Simulation summary

* 2H-MoTe2 [P63/mmc]: rev-vdW-DF2 CBM effective mass 0.51 mₑ
* monoclinic ordered PdGe0.5Si0.5(100) slab [No. 4], slab thickness = 14.8 Å: DFT (PBEsol) average distance from each atom to its closest neighbor 2.468 angstrom, film thickness (nucleus to nucleus) 13.44 angstrom, shortest interatomic contact 2.392 angstrom